First-principles data

r2SCAN meta-GGA run on Ga2 Mn1 (1-10) surface (P-1, #2) finished: work function = 4.2 eV
band alignment in G0W0 (on r2SCAN's bands) run on N11 Pr3 Si6 (110) surface (P4bm, #100), atoms: as cut (remark: 4f levels left out) finished: ionisation energy by G0W0 = 5.03 eV, electron affinity by G0W0 = 0.33 eV
an estimate of Ce³⁺'s light (r2SCAN+U ΔSCF and a learned potential's force constants, scaled to measurement) run on Al3 Ca3 O14 Sb1 Si2 (P321, #150) finished: estimated energy of Ce³⁺'s 5d-4f emission = 3.21 eV
the RPA on parting layers (on PBEsol's orbitals, with r2SCAN+rVV10's spacing and relaxation) run on Bi1 Cl6 Er1 (C2, #5) finished: exfoliation energy by the RPA = 8.8 meV/Å²